Q: What does HSE06 give for La on Ca's site next to interstitial F in CaF2 [Fm-3m]?
A: The net magnetic moment of the defect with charge +1 is 1 μ_B and the net magnetic moment of the defect with charge 0 is 0 μ_B.

Task: estimate the r2SCAN result for TbErAg2Se4 [Cmm2].
Answer: atomic volume 24.3 A^3/atom

Task: estimate the r2SCAN result for a neutral missing tantalum atom (V_Ta) in TiTa3C4 [Pm-3m, No. 221] (Ta-rich).
Answer: unrelaxed formation energy E_f 5.64 eV and total magnetic moment change ΔM 0.0 μ_B

Q: What does r2SCAN give for anti-Ruddlesden-Popper Na4OI2 (1 0 0) (outermost layer Na4OI2, subsurface Na4OI2)?
A: The Δz of surface Na (positive away from the slab center) is -0.07 angstrom, the Δz of surface O (positive away from the slab center) is -0.12 angstrom and the Δz of surface I (positive away from the slab center) is 0.09 angstrom.

Q: What does r2SCAN give for HfNbP [Pnma, No. 62]?
A: The theoretical E_gap is 0.00 eV.

Q: What does r2SCAN with HSE06 band edges give for a missing oxygen atom (V_O) in LiNb3O8 [Cmcm, No. 63] (site 4c at 0 0.92 0.25) (remark: further charges may be stable)?
A: The zero-phonon line for hole capture in charge state +1 is 3.70 eV.

Task: estimate the r2SCAN+rVV10 with HSE06 band edges result for antisite zinc on the tellurium sublattice (Zn_Te) in Zn3BeTe4 [I-42m, No. 121] (in the growth that favours it most).
Answer: formation energy in the +2 charge state with the Fermi level at the valence band maximum 1.53 eV, formation energy in the +1 charge state with the Fermi level at the valence band maximum 2.14 eV, formation energy in the 0 charge state with the Fermi level at the valence band maximum 3.03 eV, formation energy in the -1 charge state with the Fermi level at the valence band maximum 4.49 eV, formation energy in the -2 charge state with the Fermi level at the valence band maximum 6.26 eV and formation energy in the -3 charge state with the Fermi level at the valence band maximum 9.27 eV

Q: What does r2SCAN+rVV10 give for a neutral missing selenium atom (V_Se) in AgInSeS [Cc, No. 9] (Se-rich)?
A: The unrelaxed formation energy E_f is 3.24 eV and the total magnetic moment change ΔM is 0.0 μ_B.